Computed values

Br in place of one Rh atom 0.5 Å below the Si-terminated MnP-type RhSi(011) surface, axes b < a < c, Br relaxes off the site by RPBE on rescaled rev-vdW-DF2 geometries (remark: the same calculation in rev-vdW-DF2 missed its lab check on pure metals; metastable, as the impurity lies lower away from the site; reference state: a whole plane shifted sideways, so it may depend on the slab's size; reference state: metastable, as a structure with a displaced host atom lies lower) => segregation energy (from the like site 3.3 Å deep, negative if this site is favored) -3.82 eV